Calculated properties

Crystal  Symmetry  Functional  Computed bandgap [eV]
TlICl  No. 14  DD-RSH-CAM with spin-orbit coupling  3.02
BaMg2Sb2  I4/mmm  r²SCAN  0.75
K2Au  I4/mmm  PBE  0.00
InAl4Sb5  Imm2  GW (G₀W₀@r²SCAN)  1.69
K2LiGaF6  No. 225  HSE06  9.03
defect chalcopyrite ZnAl2Te4  -  HSE06  2.52
PbTeO3  P41  r²SCAN+rVV10  3.06
NaSrAlWO6  F-43m  HSE06  4.00